DFT results

With r²SCAN+rVV10, we obtain for PtSSe5Sn2 [No. 156] (P = 4 GPa) a min. optical phonon freq. at Γ (imag. as negative) of 32.52 cm-1.
Calculations on AgPtZn2 [No. 123] with DFT (LDA) (remark: doubtful: it includes the strain energy of another functional's geometry) yield an E_form of -0.29 eV per atom.
Calculations on BeTe2Zn [No. 31] with r²SCAN+D3(BJ)-ATM yield an effective mass of electrons of 0.39 m₀.
With SevenNet-0 (machine-learned potential), we obtain for Ni2CuIn [Pmmm] (remark: without LO-TO splitting) a maximum zone-center phonon frequency (no LO-TO splitting) of 228 cm-1.
With DFT-PBEsol, we obtain for ordered Mg0.5Hg0.5S [No. 141] (same cell size and shape as MgCdS2) a DOS within ~0.2 eV of EF of 0.145 states/eV per atom.
Calculations on Cd2Zn5STe6 [R3m] with DFT-r2SCAN yield a calculated Eg (direct) of 0.667 eV.
Calculations on Ga2In [No. 12] with DFT-HSE06 yield a calculated bandgap energy of 0.00 eV.
With HSE06+D3(BJ), we obtain for BrGa2IS2 [No. 25] a calculated bandgap energy of 1.64 eV.
With AM05, we obtain for AuTi2 [No. 139] a Debye temperature from elastic constants of 309.6 K.
With DFT-HSE06, we obtain for thortveitite-type Co2O7P2 a magnetic moment per atom of 0.55 Bohr magnetons per atom.
With DFT-HSE06, we obtain for B2GaN2P [No. 119] a calculated bandgap energy of 1.93 eV.
With evGW0@r²SCAN, we obtain for F6KNaTi [No. 149] (+2% biaxial strain parallel to (10-10)) a calculated Eg (direct) of 11.12 eV.
With DFT-r2SCAN, we obtain for antiperovskite OSnSr3 (+1.2% biaxial strain parallel to (001)) a cell volume per atom of 27.7 Å^3/atom.
Calculations on Ag2CuIn [No. 123] with r²SCAN+rVV10 yield a cell volume per atom of 16.7 Å^3/atom.
Calculations on Ge3Si6C [R3m] with PET-OMAD-S (machine-learned potential) yield a Hill-averaged shear modulus GH of 48.68 GPa, a polycrystalline Young's modulus (Hill) of 123.7 GPa, a c11 of 151.8 GPa, a c12 of 56.89 GPa, a c13 of 50.26 GPa and a c33 of 194.7 GPa.
Calculations on AlCo2Ge2 [No. 164] (+2% biaxial strain parallel to (0001)) with PET-OMat-S (machine-learned potential) yield a min. optical phonon freq. at Γ (imag. as negative) of 127.9 cm-1.